InGaSSe (R3m, no. 160) / HSE / calculated electronic band gap: 0.00 eV